Q: What does DFT-PBE give for HfWN2 (P-6) (+0.8% biaxial strain in the (0001) plane)?
A: The cell volume per atom is 11.8 Å^3/atom.

Task: estimate the PET-OMat-S (machine-learned potential) result for zinc zirconium bromide (ZnZrBr6) (R-3, #148).
Answer: modulus of rigidity (Hill average) 12.14 GPa, E_Hill 30.22 GPa, elastic tensor component C11 31.48 GPa, elastic tensor component C12 8.23 GPa, elastic tensor component C13 13.38 GPa and elastic tensor component C33 51.77 GPa

Task: estimate the PBE+D3(BJ) result for Bi4Te2Se (R-3m, #166) (under uniaxial strain of +0.8% in the [1-100] direction).
Answer: strain energy 0.329 meV/atom and σ_uniaxial (tensile > 0) 0.399 GPa

Task: estimate the GW (G0W0 from PBE) result for Sc2InN3 (P-3m1).
Answer: calculated direct gap Eg,dir 3.261 eV

Q: What does MACE-MPA-0 (machine-learned potential) give for BiPbO2 (P63/mmc)?
A: The ΔEf is -0.96 eV per atom.

Q: What does PET-OMat-S (machine-learned potential) give for Co9Pd5 intermetallic (P3m1, #156)?
A: The cell volume per atom is 12.7 Å^3/atom.

Q: What does DFT-PBEsol give for Al4As3Sb (Amm2, #38)?
A: The harmonic mean of the directional hole effective masses is 0.217 m_0, the modulus of rigidity (Hill average) is 35.98 GPa, the E_Hill is 91.36 GPa, the Poisson's ratio (Voigt–Reuss–Hill average) is 0.270 and the Vickers hardness HV from an empirical formula is 5.432 GPa.

Task: estimate the DFT-PBE result for KS4Cl (F-43m) (at 4.5 GPa).
Answer: DOS within ~0.2 eV of EF 1.075 states/eV per atom

Q: What does DFT-PBEsol give for scandium copper gallium oxide (ScCu2GaO4) (P-3m1, #164) (under 3 GPa pressure)?
A: The cell volume per atom is 11.6 Å^3/atom.

Q: What does rVV10 give for ZrSi3C2Ge2 (P3m1, #156)?
A: The theoretical density is 4.574 g cm⁻³, the mean nearest-neighbor separation is 2.137 Å, the lattice parameter a is 3.244 Å, the unit-cell parameter c is 13.73 Å and the average Zr-site bond length (first coordination sphere) is 2.284 Å.

Task: estimate the DFT-PBE result for potassium rubidium nickel oxide (KRb3Ni2O4) (Amm2, #38) ((001) in-plane biaxial strain of +2.4%, no out-of-plane cell relaxation).
Answer: max. atomic spin moment ms 1.183 μB, strain energy 3.792 meV/atom and mean biaxial stress (tension positive) 1.031 GPa

Q: What does PET-OMat-S (machine-learned potential) give for Ni3SeO6 (R3, #146) (remark: not the ground state)?
A: The elastic tensor component C44 is 74.11 GPa.

Q: What does PET-OMat-S (machine-learned potential) give for Ge8Si7C (Cm, #8)?
A: The modulus of rigidity (Hill average) is 52.29 GPa, the E_Hill is 128.0 GPa, the Poisson's ratio (Voigt–Reuss–Hill average) is 0.224, the Vickers hardness HV from an empirical formula is 7.896 GPa, the polycrystalline longitudinal elastic wave velocity vl is 6.044 km/s and the polycrystalline shear wave velocity is 3.606 km/s.

Task: estimate the DFT-PBEsol result for sodium tantalum niobium oxide (Na2TaNbO6) (Fm-3m, #225) (under uniaxial strain of +2% in the [110] direction).
Answer: electron effective mass m* 0.40 m_0

Task: estimate the DFT-PBEsol result for Li3In intermetallic (Fm-3m, #225).
Answer: elastic tensor component C44 28.52 GPa, Poisson's ratio (Voigt–Reuss–Hill average) 0.252, polycrystalline longitudinal elastic wave velocity vl 3.866 km/s, polycrystalline shear wave velocity 2.227 km/s and Debye characteristic temperature from elastic data 282.3 K

Q: What does GW (G0W0 from PBEsol) give for indium aluminum nitride (InAlN2) (R3m, #160)?
A: The calculated direct gap Eg,dir is 1.581 eV.
As measured, Al0.5In0.5N (alloy, wurtzite, P63mc) has an optical gap of 2.56 eV (film, sputtered on sapphire, degenerate n-type 10^20-10^21 cm-3, Burstein-Moss shifted).